Simulation summary

Q: What does DFT (PBEsol) give for rhombohedral ordered In$_{0.2}$Ga$_{0.8}$Sb (space group R3m)?
A: The lattice constant a is 4.381 Å, the lattice constant c is 53.72 Å, the density is 5.595 g/cm³, the mean distance to the nearest neighbour is 2.661 Å, the shortest distance from Ga to its first shell of neighbours is 2.641 Å and the longest distance from Ga to its first shell of neighbours is 2.670 Å.

Q: What does DFT (PBEsol) give for hexagonal ordered Hf$_{0.25}$Zr$_{0.75}$ (space group P$\bar{6}$m2)?
A: The lattice constant a is 3.181 Å, the lattice constant c is 10.17 Å, the density is 8.426 g/cm³ and the mean distance to the nearest neighbour is 3.128 Å.